DFT results

Crystal & Space group & Case & Functional & Remark & Isotropic part of the ²⁹Si hyperfine tensor [MHz] & Silicon-29 dipolar hyperfine coupling constant (A∥ − A$_{iso}$)/2 [MHz] \\
\hline
diamond cubic Si & Fd$\bar{3}$m & Au in an interstitial position, charge 0, spin 1/2, about Td symmetry, nucleus: Si with 4 Si at 2.34 to 2.35 Å, 4.83 Å from the atom with the most spin, mean of 4 alike & r2SCAN on HSE06 geometries & this charge is never the stable one; probably depends on the cell's size; the isotropic part lacks core polarization & -68.0 & -3.84 \\